First-principles data

- an isolated pair of neutral K and Re atoms, lowest electronic state found, the interaction energy over the bare nuclei's repulsion: scalar-relativistic r2SCAN (remark: not checked against measurements; lacks spin-orbit coupling, which matters here) screening function (1 Å apart) 0.00693, screening function (1.1 Å apart) 0.00489, screening function (1.2 Å apart) 0.00349, screening function (1.3 Å apart) 0.00252, screening function (1.4 Å apart) 0.00180, screening function (1.5 Å apart) 0.00128
- isolated system of one neutral arsenic atom and one neutral bromine atom, lowest electronic state found, the interaction energy over the bare nuclei's repulsion: scalar-relativistic r2SCAN (remark: not checked against measurements) screening function (0.25 Å apart) 0.175, screening function (0.3 Å apart) 0.136, screening function (0.35 Å apart) 0.106, screening function (0.4 Å apart) 0.0845, screening function (0.45 Å apart) 0.0679, screening function (0.5 Å apart) 0.0551
- isolated system of one neutral scandium atom and one neutral zirconium atom, lowest electronic state found, the interaction energy over the bare nuclei's repulsion: scalar-relativistic r2SCAN (remark: not checked against measurements) screening function (0.6 Å apart) 0.0421, screening function (0.7 Å apart) 0.0298, screening function (0.8 Å apart) 0.0208
- isolated system of one neutral neon atom and one neutral platinum atom, lowest electronic state found, the interaction energy over the bare nuclei's repulsion: scalar-relativistic r2SCAN (remark: not checked against measurements) screening function (0.6 Å apart) 0.0340, screening function (0.7 Å apart) 0.0230, screening function (0.8 Å apart) 0.0159